Calculated properties

Formula & System & Method & Remark & Result \\
\hline
6-layer stack of H-MoTe2 in AbA BcB CaC AbA BcB CaC stacking & bottom-up stacking notation, uppercase anions & rev-vdW-DF2 & not checked against measurements & valence band edge E$_{v}$ relative to the vacuum above the top surface -5.065 eV; conduction band minimum relative to the top vacuum level -4.369 eV \\
InSe/α-In$_{2}$Se$_{3}$ heterostructure (monolayer on polar monolayer) & 1×1/1×1 stack, matching strain applied to the polar layer, its 6-fold side facing InSe and its polarization P pointing away & optB86b-vdW & not checked against measurements & valence band edge E$_{v}$ relative to the vacuum above the top surface -5.940 eV; conduction band minimum relative to the top vacuum level -5.428 eV \\
WSSe/MoSe$_{2}$ heterobilayer with AbA CbC stacking (top layer S-W-Se from the bottom up) & stacking sequence read from the bottom up, capital letters denote anions, lattice-matched by strain & rev-vdW-DF2 with spin-orbit coupling & not checked against measurements & valence band maximum at the K point with respect to the top-surface vacuum level -4.745 eV; layer 1 character of the valence-band maximum (bottom layer = 1) 100 %; layer 2 character of the valence-band maximum (bottom layer = 1) 0.00 %; energy of the conduction band bottom at K with the top-side vacuum level set to zero -3.725 eV; layer-projected weight of the conduction band minimum (CBM) on layer 1 from the bottom 0.00 %; layer-projected weight of the conduction band minimum (CBM) on layer 2 from the bottom 100 % \\
WSe$_{2}$ multilayer with 3 layers ordered AbA, CaC, AbA from bottom to top & bottom-up stacking notation, uppercase anions & r2SCAN+rVV10 & not checked against measurements & E$_{VBM}$(Γ) − E$_{vac}$ (top side) -5.153 eV; layer 1 character of the valence-band maximum (bottom layer = 1) 22 %; layer 2 character of the valence-band maximum (bottom layer = 1) 56 %; layer 3 character of the valence-band maximum (bottom layer = 1) 22 %; E$_{C}$ − E$_{vac}$,top at 0.53 of the Γ→K path -3.779 eV; layer-projected weight of the conduction band minimum (CBM) on layer 1 from the bottom 22 % \\
antiparallel bilayer of MoS2 in AbA BaB stacking & bottom-up stacking notation, uppercase anions & optB86b-vdW & not checked against measurements & valence band edge E$_{v}$ relative to the vacuum above the top surface -5.702 eV; conduction band minimum relative to the top vacuum level -4.412 eV \\
4-layer stack of InSe in AbbA CaaC AbbA BccB stacking & bottom-up stacking notation, uppercase anions & rev-vdW-DF2 with spin-orbit coupling & not checked against measurements & VBM relative to the vacuum level above (at 0.15 of the way from Γ to K) -5.608 eV; layer 1 character of the valence-band maximum (bottom layer = 1) 15 %; layer 2 character of the valence-band maximum (bottom layer = 1) 34 %; layer 3 character of the valence-band maximum (bottom layer = 1) 35 %; layer 4 character of the valence-band maximum (bottom layer = 1) 16 %; Γ-valley conduction band edge E$_{c}$ relative to the vacuum level on the upper side -5.025 eV \\
a bilayer of H-WSTe (Te-W-S from the bottom) on MoSe2 in AbA BaB stacking & sites lettered from the bottom, anions in capitals, strained to a common lattice & rev-vdW-DF2 with spin-orbit coupling & not checked against measurements & VBM relative to the vacuum level above (at 0.06 of the way from Γ to K) -5.939 eV; layer 1 character of the valence-band maximum (bottom layer = 1) 3 %; layer 2 character of the valence-band maximum (bottom layer = 1) 97 %; energy of the conduction band bottom at K with the top-side vacuum level set to zero -5.362 eV; layer-projected weight of the conduction band minimum (CBM) on layer 1 from the bottom 100 %; layer-projected weight of the conduction band minimum (CBM) on layer 2 from the bottom 0.00 % \\
antiparallel-stacked HfS$_{2}$ bilayer in the AbC AcB configuration & at 1 GPa vertical pressure, sites listed from the bottom up, capitals for anions & rev-vdW-DF2 & not checked against measurements & valence band edge E$_{v}$ relative to the vacuum above the top surface -6.458 eV; conduction band minimum relative to the top vacuum level -5.343 eV \\
single ZrS$_{2}$ sheet on a polar monolayer Ga$_{2}$Se$_{3}$ substrate of the α-In$_{2}$Se$_{3}$ structure type & 1×1 polar layer strained to the 1×1 ZrS$_{2}$ lattice, with its polarization and tetrahedrally coordinated side toward the overlayer & r2SCAN+rVV10 & not checked against measurements; rough, as the gap is nearly or fully closed & E$_{VBM}$ − E$_{vac}$(top) at 0.24 of the way from Γ to M -5.303 eV; layer 1 character of the valence-band maximum (bottom layer = 1) 100 %; layer 2 character of the valence-band maximum (bottom layer = 1) 0.00 %; vacuum-aligned CBM at M (top-side vacuum reference) -5.313 eV; layer-projected weight of the conduction band minimum (CBM) on layer 1 from the bottom 1 %; layer-projected weight of the conduction band minimum (CBM) on layer 2 from the bottom 99 % \\
monolayer MoSe$_{2}$ on monolayer WSe$_{2}$ at 0° twist with AbA CaC stacking & stacking sequence read from the bottom up, capital letters denote anions, lattice-matched by strain & rev-vdW-DF2 with spin-orbit coupling & not checked against measurements & valence band maximum at the K point with respect to the top-surface vacuum level -5.071 eV; layer 1 character of the valence-band maximum (bottom layer = 1) 99 %; layer 2 character of the valence-band maximum (bottom layer = 1) 1 %; E$_{C}$ − E$_{vac}$,top at 0.56 of the Γ→K path -4.095 eV; layer-projected weight of the conduction band minimum (CBM) on layer 1 from the bottom 28 %; layer-projected weight of the conduction band minimum (CBM) on layer 2 from the bottom 72 % \\
stack of α-In2Se3 (fourfold side down), α-In2Se3 (fourfold side down) and α-In2Se3 (fourfold side up) (bottom to top) in AbBcA CaAbC BaCcB stacking & bottom-up stacking notation, uppercase anions & rev-vdW-DF2 with spin-orbit coupling & not checked against measurements; rough, as the gap is nearly or fully closed & VBM relative to the vacuum level above (at 0.38 of the way from Γ to K) -5.205 eV; layer 1 character of the valence-band maximum (bottom layer = 1) 0.00 %; layer 2 character of the valence-band maximum (bottom layer = 1) 52 %; layer 3 character of the valence-band maximum (bottom layer = 1) 47 %; E$_{C}$ − E$_{vac}$,top at 0.04 of the Γ→K path -5.218 eV; layer-projected weight of the conduction band minimum (CBM) on layer 1 from the bottom 6 % \\
AbC BcA-stacked parallel HfS$_{2}$-on-ZrS$_{2}$ heterobilayer & stacking sequence read from the bottom up, capital letters denote anions, lattice-matched by strain & DFT-LDA & not checked against measurements & valence band edge E$_{v}$ relative to the vacuum above the top surface -6.402 eV; conduction band minimum relative to the top vacuum level -5.655 eV \\